DFT results

| compound | symmetry | theory | calculated bandgap energy [eV] |
|---|---|---|---|
| Li2CoBr4 | P2/m, no. 10 | HSE06 | 3.7 |
| SrYBr5 | P21/m, no. 11 | HSE06 | 4.1 |
| KMg(NH)(NH2) | Pnma, no. 62 | GW (G₀W₀@r2SCAN) | 4.4 |
| Ca2TaMoO6 | C2/m, no. 12 | HSE06 | 2.4 |
| ZrCu4Ge2 | P42/mnm, no. 136 | HSE06 | 0.0 |
| Fr2TlCeF6 | Fm-3m, no. 225 | HSE06 | 3.8 |
| HfTaNb14 | Cmmm, no. 65 | r2SCAN | 0.0 |
| Fe4Co8GaSi3 | R-3m, no. 166 | r2SCAN | 0.0 |